Computed values

Formula; Symmetry; System; Theory; Cleavage energy [meV/Å²]; Tensile surface stress averaged over directions [N/m]
In2MgS2Se2(0001) slab; R-3m, No. 166; top layer Se, then In; r2SCAN+rVV10; 15.8; 0.1
zinc indium fluoride ZnInF3; Cmcm, No. 63; (010)-oriented surface, top layer In, then 2 F; r2SCAN+rVV10; 28.0; -0.1
PdPt3Se8; R-3m; (0001) surface, ending in 4 Se over PdPt3; r2SCAN+rVV10; 21.7; 0.1
cobalt dioxide (CoO2); C2/m, No. 12; (001)-oriented surface, top layer O, then Co; r2SCAN+U+rVV10; 25.2; 0.2